Simulation summary

single Zr atom adsorbed on monolayer hexagonal BN / r2SCAN+rVV10 (remark: this method missed its lab check on barriers) / Ea for hopping along the fast-diffusion direction 0.222 eV